Crystal, Space group, Case, Theory, Remark, Result
Ni/Si-terminated NiSi(010) with one Ni atom 3.3 Å below the surface replaced by Ge, -, axes b < a < c, RPBE on rescaled rev-vdW-DF2 geometries, the same calculation in rev-vdW-DF2 missed its lab check on pure metals, "Ge_Ni defect formation energy (μ_Ge from solid Ge, μ_Ni from ferromagnetic bulk Ni) 2.96 eV; energy change on moving the impurity to this site from an equivalent site 5.0 Å below the surface -0.10 eV"
fully strained Al0.25Ga0.75N epilayer on GaN(0001), -, Al atom (bonded to 3 N at 1.85 to 1.86 Å; 2.0 Å from the defect's centre; 6.1 Å into the Al0.25Ga0.75N from the interface at the N face (000-1) of GaN) at an N vacancy (charge +1; 6.1 Å into the Al0.25Ga0.75N from the interface at the Ga face (0001) of GaN) in a stack, PBEsol ΔSCF on HSE06 geometries, atoms' shifts narrowly missed their lab check; one small model of the interface; the alloy is an ordered stand-in; the frozen core made Al's shifts 12% off in test molecules, "ΔEB(Al 2p) with respect to the mean EB inside the Al0.25Ga0.75N without the defect 0.72 eV; Al 2p binding energy shift due to initial-state effects, relative to the line averaged over the Al0.25Ga0.75N interior before the defect is introduced 1.06 eV; screening contribution to the Al 2p core-level shift, referenced to the average inside the Al0.25Ga0.75N without the defect -0.34 eV"
polar tetragonal (P4mm) PbTiO3(001) slab between the (001) faces of two short-circuited platinum electrodes, -, "17 cation planes thick, ending in PbO, fcc Pt strained to fit the film, abrupt single-domain model, with Ba in place of all the outermost cations at its top interface, polarized toward the top interface", RPBE on r²SCAN+rVV10 geometries, "the same calculation in HSE06 missed its lab check; carriers spilled into the film in r2SCAN+rVV10, so barriers and fields reflect a pinned band edge, not the interface", φBn at the interface where P points from the electrode into the film 1.02 eV; n-type Schottky barrier with polarisation pointing towards the interface -0.13 eV; hole barrier Φh at the interface with negative bound polarization charge 0.71 eV; Schottky barrier for holes ΦBp (P toward the contact) 1.86 eV
dissociation of adsorbed CH2CHC into adsorbed CHCHC and H on the Si/Ti-terminated Ti5Si3(0001) surface, -, -, r²SCAN+rVV10//rev-vdW-DF2, "not checked against measurements; run without spin, with rev-vdW-DF2's change with spin added; the program warned about an electronic state", ΔE_rxn (species adsorbed separately) -1.45 eV
aluminum (Al), "Fm-3m, no. 225", "defect pair of titanium and off-center fluorine, each replacing one aluminum atom,, 108-site supercell, 4.34 Å apart, on lattice sites 4.88 Å apart, sharing 1 host neighbour, F beside 3 Al", PBEsol on rescaled r²SCAN geometries, "the same calculation in r2SCAN missed its lab check on indium's pairs in Cu and Ag; may include binding to the vacancy beside F; the interaction reaches far, so further shells and periodic images may matter; may not be converged with the k-mesh", binding energy of the complex (positive if association is favoured) 0.046 eV
an extra O atom in amorphous Ru46W28N26, -, "mean over cells, without zero-point energy", PBEsol on rescaled r²SCAN geometries, "not checked against measurements; a site's energy may be too low, if the glass itself settled; a most stable site has a host atom moved to another place, and a lower one may have been missed; the glass itself settled at a site, which makes this unsure; a learned potential made the glass", energy of solution per solute atom at the most favorable site with respect to gas-phase triplet O2 -2.29 eV
zinc-blende SiGe, "F-43m, no. 216", "complex of a P-on-Ge substitution and a Sb-on-Si substitution (PGe–SbSi), an ordered alloy, charge 0", r2SCAN, -, "⟨q_Bader⟩ over 3 Si atoms at 2.6 Å from the defect centre 0.70 e; ⟨q_Bader⟩ over 3 Ge atoms at 3.8 Å from the defect centre -0.33 e; ⟨q_Bader⟩ over 2 Ge atoms at 3.9 Å from the defect centre -0.33 e; ⟨q_Bader⟩ over 3 Ge atoms at 4.3 Å from the defect centre -0.31 e; ⟨q_Bader⟩ over 3 Si atoms at 4.9 Å from the defect centre 0.36 e; Si Bader charge (one atom, 6.3 Å from the defect center) 0.36 e"
a-InGaZnO (In:Ga:Zn = 1:2:1), -, "Ga atom (neighbours O at 1.84, 1.89, 1.94, 2.04 and 2.04 Å; nearest metal Zn at 2.83 Å; 4.02 Å from the defect) at an O vacancy with one H 2.0 Å away (charge 0; as H on metal; the missing O was bonded to 2 Ga and 1 Zn; the metals nearest to the vacant site are Ga at 1.6 Å, Zn at 2.1 Å, Ga at 2.3 Å, Ga at 3.1 Å and Zn at 3.1 Å)", r2SCAN, not checked against measurements; a learned potential made the glass; this method's Ga and In couplings were 30 to 70% too small in two measured radicals; the isotropic part lacks core polarization; this form is never the stable one in HSE06, ⁶⁹Ga isotropic hyperfine coupling constant 27.1 MHz; ⁶⁹Ga hyperfine tensor eigenvalue closest to zero 24.9 MHz; gallium-69 principal hyperfine parameter A of intermediate magnitude 25.5 MHz; gallium-69 principal hyperfine parameter A of largest magnitude 31.0 MHz